Calculated properties

[HSE06] Ga2TeSe, neutral Se vacancy in a sheet, 32-atom cell: IP = 5.62 eV
[PBEsol] Ag6Al11GaLa6Pd6 (Cmm2): N(E) within ~0.4 eV of EF = 0.663 states/eV per atom
[r2SCAN] CrRh3 (I4/mmm), (100) surface, 5.6 Å film (remark: doubtful): net magnetization = 0.50 μB/atom
[HSE06] AuRuTa (I4mm), Ni substitutional on Au (Ni_Au), 1 in 9: substitution energy = 0.28 eV
[PET-OMat-S (machine-learned potential)] As2Mn3O2Sr2(100) (I4/mmm), 7.8 Å film: E_surf = 0.28 J/m2
[HSE06] O2Si (C2/m), Ge substitutional on O (Ge_O) (site 8 of 8), 1 in 24: substitution energy = 7.59 eV
[HSE06] Ag3Al5Cu2 (Cm), Ga substitutional on Al (Ga_Al) (next to 1 Ag, 6 Al and 5 Cu), 1 in 15: N(E) within ~0.4 eV of EF = 0.215 states/eV per atom
[r2SCAN+SOC] Sc6PtBi2 (P31m): N(E) within ~0.4 eV of EF = 1.096 states/eV per atom
[PBEsol] Cs2F6Fe(11-20) (P-3m1), 9.1 Å film: maximum local spin moment = 3.299 Bohr magnetons
[PBEsol] AsCdGaS(11-20) (R3m), 12.1 Å film: E_surf = 0.53 J/m2
[HISS] PtSSe (Cm), sheet, 1 layer: calculated VBM–CBM gap = 2.64 eV
[HSE06] F3H3InN (Aem2): calculated VBM–CBM gap = 6.25 eV
[HSE06] AgCl7Rb2(010) (C2/m), 13.7 Å film: electron affinity = 5.99 eV
[HSE12s] CoFe2Ni2Pd, (100)-oriented slab, about 11 Å thick (on the ordered crystal's own axes), with Au for the outermost Ni: N(E) within ~0.2 eV of EF = 0.301 states/eV per atom, degree of spin polarisation around EF = -21.52 %, maximum local spin moment = 3.459 Bohr magnetons
[r2SCAN] AgSn4 (P4/nbm), (101) surface, 4.4 Å film: work function φ = 4.27 eV
[HSE06] NbRuCu4 (F-43m), Pd substituting for Ru, 12.5% Pd: N(E) within ~0.4 eV of EF = 0.420 states/eV per atom
[HSE06] CuPZr2 (Amm2): N(E) within ~0.4 eV of EF = 0.447 states/eV per atom
[PBEsol] Ag2GaGeSr (I4mm) (remark: without LO-TO splitting): highest optical phonon frequency at Γ = 212 1/cm
[SG4] AsB5N4 (I-4m2): V/N = 7.1 Å3/atom
[PET-OMat-S (machine-learned potential)] Al6Hf2ScZr (C2): G_VRH = 62.77 GPa, Young's modulus E in the Hill approximation = 156.1 GPa, maximum phonon frequency at Γ (simulation cell) = 378.6 1/cm, ΔH_mix relative to HfZrAl3 (C2) and HfScAl3 (C2) = 2.251 meV/atom, Poisson's ratio from the Hill-averaged bulk and shear moduli = 0.243, longitudinal wave speed cL in a polycrystal = 5.629 km s⁻¹
[HSEsol] Mg2Tl(10-10) (P-62m), 21.1 Å film (remark: doubtful: it includes the strain energy of another functional's geometry): E_surf = 0.71 J/m2
[MACE-MPA-0 (machine-learned potential)] HgLaRh4 (F-43m): V/N = 18.6 Å3/atom
[r2SCAN+D3(BJ)+SOC] hexagonal H3LaO3(0001), 7.6 Å film: calculated VBM–CBM gap = 4.78 eV
[PBEsol] As2GaInORb2 (Cm): polycrystalline shear wave velocity = 2.006 km s⁻¹, θD^el = 224.6 K